formula	space group	functional	result	expt.
Cu6PtO8	No. 71	r2SCAN+U	calculated density 6.77 g cm⁻³; signed distance to the hull of all other phases (positive above) 73 meV/atom; Fermi-level density of states 0.17 per eV per atom	-
Ta8Nb8InSe6S	No. 99	r2SCAN+rVV10	calculated density 10.55 g cm⁻³; signed distance to the hull of all other phases (positive above) 21 meV/atom; cohesion energy 6.51 eV atom⁻¹; Fermi-level density of states 0.47 per eV per atom	-
MnCu3Sb2	P4mm	r2SCAN	calculated density 7.91 g cm⁻³; signed distance to the hull of all other phases (positive above) 67 meV/atom; cohesion energy 3.34 eV atom⁻¹; Fermi-level density of states 0.27 per eV per atom	-
Zn16Ge15BiSb31Te	No. 1	HSEsol	calculated density 5.75 g cm⁻³; signed distance to the hull of all other phases (positive above) 45 meV/atom	-
CaAu2F12	No. 115	r2SCAN+rVV10	calculated density 4.70 g cm⁻³; signed distance to the hull of all other phases (positive above) 34 meV/atom; cohesion energy 3.03 eV atom⁻¹	-
InF	No. 225	r2SCAN	calculated density 5.38 g cm⁻³; signed distance to the hull of all other phases (positive above) 270 meV/atom; cohesion energy 3.23 eV atom⁻¹	-
KCoO2	No. 129	r2SCAN+U	calculated density 3.78 g cm⁻³; signed distance to the hull of all other phases (positive above) -30 meV/atom	density = 3.65 g/cm³ (tetragonal, powder, directly measured, not X-ray density)
C15 LuRh2	-	r2SCAN	calculated density 12.41 g cm⁻³; signed distance to the hull of all other phases (positive above) -55 meV/atom; cohesion energy 5.86 eV atom⁻¹; Fermi-level density of states 0.51 per eV per atom	-
Li5V12O30	No. 12	r2SCAN	calculated density 3.47 g cm⁻³; signed distance to the hull of all other phases (positive above) 20 meV/atom; cohesion energy 5.73 eV atom⁻¹; Fermi-level density of states 0.22 per eV per atom	-
La3Ir3O11	No. 201	r2SCAN	calculated density 9.06 g cm⁻³; signed distance to the hull of all other phases (positive above) -14 meV/atom; cohesion energy 5.99 eV atom⁻¹; Fermi-level density of states 0.24 per eV per atom	-
Rb4Sc14Se14S7	No. 12	r2SCAN	calculated density 3.85 g cm⁻³; signed distance to the hull of all other phases (positive above) 33 meV/atom; cohesion energy 4.94 eV atom⁻¹; Fermi-level density of states 0.27 per eV per atom	-
W2OsRh3	P2/c	r2SCAN	calculated density 16.74 g cm⁻³; signed distance to the hull of all other phases (positive above) 42 meV/atom; cohesion energy 6.91 eV atom⁻¹; Fermi-level density of states 0.56 per eV per atom	-
Si9Se2	No. 115	r2SCAN+rVV10	calculated density 2.87 g cm⁻³; signed distance to the hull of all other phases (positive above) 53 meV/atom; cohesion energy 4.52 eV atom⁻¹	-
NiPt2P6	Pnnm	r2SCAN	calculated density 7.63 g cm⁻³; cohesion energy 4.66 eV atom⁻¹; Fermi-level density of states 0.06 per eV per atom	-
InSn2I5	No. 63	r2SCAN	calculated density 4.31 g cm⁻³; signed distance to the hull of all other phases (positive above) 46 meV/atom; cohesion energy 2.39 eV atom⁻¹	-
α-ThSi2-type LaSi2	-	r2SCAN	calculated density 4.94 g cm⁻³; signed distance to the hull of all other phases (positive above) -13 meV/atom; cohesion energy 5.13 eV atom⁻¹; Fermi-level density of states 0.45 per eV per atom	density = 5.17 g/cm³ (ThSi2 type)
Al3O4(OH)	No. 2	r2SCAN	calculated density 3.71 g cm⁻³; signed distance to the hull of all other phases (positive above) 39 meV/atom; cohesion energy 5.94 eV atom⁻¹	-
Mn3Co12Ir17B	No. 156	r2SCAN	calculated density 15.97 g cm⁻³; signed distance to the hull of all other phases (positive above) 75 meV/atom; cohesion energy 5.91 eV atom⁻¹; Fermi-level density of states 0.68 per eV per atom	-
Sc3IrO7	C2221	r2SCAN+rVV10	calculated density 5.95 g cm⁻³; signed distance to the hull of all other phases (positive above) 59 meV/atom; cohesion energy 6.53 eV atom⁻¹	-
Ge7N8	No. 8	r2SCAN+rVV10	calculated density 5.12 g cm⁻³; cohesion energy 4.47 eV atom⁻¹	-
LiMg4SbTe3	No. 160	r2SCAN+rVV10	calculated density 3.67 g cm⁻³; signed distance to the hull of all other phases (positive above) 49 meV/atom; cohesion energy 3.00 eV atom⁻¹	-
ThTi6S14	R-3	HSE06+D3	calculated density 3.60 g cm⁻³; signed distance to the hull of all other phases (positive above) 145 meV/atom	-
LiCa3GdPd11O16	No. 8	r2SCANh	calculated density 7.52 g cm⁻³; signed distance to the hull of all other phases (positive above) 8 meV/atom	-
TaPd24Cu2Zn10Al11	No. 164	r2SCAN	calculated density 9.33 g cm⁻³; signed distance to the hull of all other phases (positive above) 37 meV/atom; cohesion energy 4.19 eV atom⁻¹; Fermi-level density of states 0.39 per eV per atom	-